Computed values

reaction Rh(cod)(Cp)* + O* → Rh(Cp)* + cyclo[CH(O)CH2CH2CHCHCH2CH2CH]* on Rh(111), cod: 1,5-cyclooctadiene by optB88-vdW//rev-vdW-DF2 (remark: this method puts whole depositions too far uphill) => reaction energy for separately adsorbed reactants and products -0.69 eV
oxygen vacancy (V_O) in amorphous gallium zinc oxide with Ga:Zn = 2:1, mean over samples, Fermi level at the conduction band minimum, against ½O₂ by HSE06 (relaxed in HSE06) (remark: a learned potential made the glass; not checked against measurements) => formation energy at the most stable site in charge state +2 3.42 eV, formation energy at the most stable site in charge state 0 2.78 eV
the reaction Ir(acac)(CO)2* → Ir(CH3C(O)CC(CH3)O)(CO)2* + H* on Ir(111) precovered with 5.6 CO per nm², 1.61 nm² cell, acac: acetylacetonate by harmonic transition-state theory on optB88-vdW//rev-vdW-DF2 (remark: the same calculation in rev-vdW-DF2 missed its lab check on clean surfaces' barriers) => log10 k_fwd (s⁻¹) at 200 °C 0.0, log10 k_fwd (s⁻¹) at 300 °C 2.2, log10 k_fwd (s⁻¹) at 400 °C 3.7, log10 of the site-normalized backward rate constant in s⁻¹ at unit coverages, 300 °C -1.8, log10(sr) at 300 °C, with sr the reactive sticking coefficient without blocking by the layer 0.0
monolayer MoS2, with one top S in 16 missing, etch step HF(g) → F (on 1 Mo) + H (on 2 Mo) (HF splitting its H-F bond, starting over Mo and S), 1.40 nm² cell by RPBE//r2SCAN+rVV10 (remark: not checked against measurements) => energy change on adsorption of the intact reactant (negative if bound) 0.03 eV, energy of reaction (infinitely separated reactants to product) 0.61 eV